First-principles data

[MACE-MPA-0 (machine-learned potential)] GeSi12C in R3m (remark: without LO-TO splitting): highest-frequency Γ mode without LO–TO splitting = 620 cm^-1